Calculated properties

HSE06+D3 predicts that YHBrI in P$\bar{3}$m1, no. 164 has a theoretical band gap of 4.09 eV.

HSE06 hybrid DFT predicts that Se$_\text{Cl}$ in BaVO$_{3}$Cl in Pnma, no. 62 (1-in-8 replacement) has a theoretical max. energy gap near E$_{F}$ of 1.810 eV, a theoretical HOMO-LUMO gap of 1.810 eV, a cell spin magnetic moment of 1 μB and a highest spin moment of any atom of 0.715 μB.

BEEF-vdW gives Sn substituting for Sb in Sr3BSbO3 in P63/mmc (1 in 6) (remark: doubtful: it includes the strain energy of another functional's geometry) a ΔE$_{sub}$ of 2.01 eV.

MS-PBEl gives the Hf$_{2}$N$_{2}$Se(11$\bar{2}$0) surface in P6$_{3}$/mmc, no. 194 (film 3.6 angstroms in thickness) an ionization potential of 5.60 eV.